Crystal  System  Functional  Remark  Result
a-ZrO$_{2}$/a-Al$_{2}$O$_{3}$ stack  Zr atom (bonded to 6 O at 2.08 to 2.22 Å and 1 H at 2.15 Å; bonded to the added H; 4.8 Å into the amorphous ZrO2 from the interface) at interstitial H (charge -1; 4.0 Å into the amorphous ZrO2 from the interface) in a stack  PBEsol ΔSCF on HSE06 geometries  atoms' shifts narrowly missed their lab check; one small model of the interface; includes a wider rearrangement of the stack  change in the same atom's Zr 3d binding energy on introducing the defect -0.21 eV; ΔE$_{B}$^initial(Zr 3d) vs. the same atom without the defect -0.06 eV; contribution of final-state screening to the zirconium 3d XPS shift compared with the same atom without the defect -0.15 eV
TiN(001)/monoclinic ZrO$_{2}$(010)/TiN(001) capacitor with excess oxygen (5.5 atoms/nm²)  Zr atom (bonded to 7 O at 2.05 to 2.34 Å; 3.5 Å from the defect's centre; 3.2 Å into the monoclinic ZrO2(010) from the electrode's outer plane) at Y on Zr's site (2.9 Å into the monoclinic ZrO2(010) from the electrode's outer plane) in a stack  r2SCAN ΔSCF  atoms' shifts narrowly missed their lab check; one small model of the interface; without the defect, a final state screened by an electron from the metal, up to 1 eV under the poorly screened one; a final state screened by an electron from the metal, up to 1 eV under the poorly screened one  change in the same atom's Zr 3d binding energy on introducing the defect -0.03 eV
orthorhombic Hf0.5Zr0.5O2(100) on amorphous SiO2  Zr atom (bonded to 7 O at 1.99 to 2.62 Å; 3.3 Å from the defect's centre; 1.5 Å into the orthorhombic Hf0.5Zr0.5O2 from the interface) at an O vacancy with added N (charge +5; 1.0 Å into the amorphous SiO2 from the interface) in a stack  PBEsol ΔSCF on HSE06 geometries  atoms' shifts narrowly missed their lab check; one small model of the interface; the alloy is an ordered stand-in; includes a wider rearrangement of the stack; atoms move off their sites; the passivant doesn't stay bonded at the defect; a final state kept from drawing electrons into an empty level  change in the same atom's Zr 3d binding energy on introducing the defect 1.02 eV; ΔE$_{B}$^initial(Zr 3d) vs. the same atom without the defect 1.13 eV; contribution of final-state screening to the zirconium 3d XPS shift compared with the same atom without the defect -0.11 eV
orthorhombic-phase (100) Hf$_{0.5}$Zr$_{0.5}$O$_{2}$ on top of a-Al$_{2}$O$_{3}$  Zr atom (bonded to 6 O at 2.06 to 2.22 Å; 2.2 Å from the defect's centre; 1.4 Å into the orthorhombic Hf0.5Zr0.5O2 from the interface) at an O vacancy (charge 0; at the interface) in a stack  PBEsol ΔSCF on HSE06 geometries  atoms' shifts narrowly missed their lab check; one small model of the interface; the alloy is an ordered stand-in  change in the same atom's Zr 3d binding energy on introducing the defect -0.92 eV; ΔE$_{B}$^initial(Zr 3d) vs. the same atom without the defect -0.34 eV; contribution of final-state screening to the zirconium 3d XPS shift compared with the same atom without the defect -0.58 eV